Calculations on CF2GdKO3 in Fddd, No. 70 with r2SCAN yield a hole mass (along c) of 5.1 m_e, a hole mass (along b) of 26 m_e and a hole mass (along a) of 30 m_e.

With r²SCAN+rVV10, we obtain for ErK3Sc2Te6 in C2/m, No. 12 a hole mass (along a) of 0.33 m_e, a hole mass (along b) of 0.33 m_e and a hole mass (normal to the ab plane) of 2.5 m_e.

With r²SCAN+rVV10, we obtain for Br6Ge2Sn in P-3m1, No. 164 a hole mass (in the ab plane) of 3.9 m_e and a hole mass (along c) of 32 m_e.

With r²SCAN+rVV10, we obtain for ordered Cs0.5Rb0.5InCl4 in I-4, No. 82 a hole mass (in the ab plane) of 7.2 m_e.